Computed values

Task: estimate the PBEsol result for InGa2PAs2 in I-4m2.
Answer: calculated minimum direct band gap 0.345 eV

Task: estimate the r2SCAN result for the (1 1 0) face of zincblende CuCl in F-43m, cubic (9.4 Å thin film).
Answer: electron affinity χ 3.87 eV

Task: estimate the MACE-MPA-0 (machine-learned potential) result for the (11-20) surface of InGaSb2 in P3m1 (8.9 Å film).
Answer: surface energy σ 0.35 J m-2

Task: estimate the r2SCAN result for the (11-20) face of Re3N in P-6m2, hexagonal (4.2 Å thin film).
Answer: vacuum work function 4.51 eV

Task: estimate the r2SCAN result for a Ge_P center in B2NP in P3m1, trigonal (substitution level 1/9).
Answer: substitution energy 2.47 eV

Task: estimate the PBEsol result for the (0 0 1) face of ε-Ti2N (6.1 Å thin film).
Answer: calculated bandgap energy 0.00 eV

Q: What does PBE+D3(BJ) give for a Br_Te center (site 2 of 4) in Sb2SeTe2 in P1, triclinic (substitution level 1/12) (remark: doubtful)?
A: The substitution energy is -0.41 eV.

Q: What does r2SCAN+D3(BJ) give for a sheet of WMoSe2Te2 in Pmn21 (1 layer) (remark: doubtful)?
A: The ionization potential is 4.56 eV.